Calculated properties

| Formula | Space group | Case | Functional | Remark | Result |
|---|---|---|---|---|---|
| Li8CoO6 | P63cm | +1% strain applied along the [0001] axis | PBE | - | largest spin moment on one atom 0.705 μB |
| ordered Sc0.5In0.5N | R-3m | +1% isotropic strain within the (11-20) plane | PBEsol | - | energy relative to the unstrained cell 3.004 meV/atom; mean in-plane stress, positive in tension 4.005 GPa |
| Li2TaPO6 | R3 | - | PBEsol | - | lowest optical phonon at the zone centre (negative if imaginary) 186.2 cm⁻¹; mean electronic relative permittivity 4.662; long-wavelength refractive index (mean over directions) 2.159; birefringence (extraordinary less ordinary index) 0.037 |
| Zr2TiN3 | C2/m | -2.4% strain applied along the [010] axis | PET-MAD-S 1.6 (machine-learned potential) | - | volume 11.2 Å³ per atom |
| Sc4Ir7Co | C2/m | - | PBEsol | - | lattice constant a 8.763 Å; lattice constant b 5.184 Å; lattice constant c 8.974 Å; density 13.76 g/cm³; mean distance to the nearest neighbour 2.656 Å; β of the conventional cell 110.3 ° |
| GeTiCSn | Pmm2 | - | LDA | - | density of states within about 0.2 eV of the Fermi level 0.608 states/eV per atom |
| MgCdZnSe3 | P3m1 | - | SevenNet-l3i5 (machine-learned potential) | - | lowest optical phonon at the zone centre (negative if imaginary) 37.07 cm⁻¹ |
| Ir2NiCuAl4 | Cmmm | - | LDA | without LO-TO splitting | top optical phonon 436 cm⁻¹ |
| Cs2Ni3CrF12 | R-3m | - | PBE+U | - | calculated gap between filled and empty bands at the mesh's k-points, which can be wider than the band gap (0 if under 0.1 eV) 0.00 eV |
| Na2NbNO6 | R32 | pressurized to 10 GPa | SevenNet-l3i5 (machine-learned potential) | - | volume 11.8 Å³ per atom |
| TiSi3O8 | P3 | - | SevenNet-l3i5 (machine-learned potential) | - | volume 18.0 Å³ per atom |
| MnPBr | Pca21 | ↑↓↑↓ spin stacking of (001) planes | r2SCAN | doubtful: it includes the strain energy of another functional's geometry | energy relative to the ferromagnetic start -45.06 meV per Mn atom |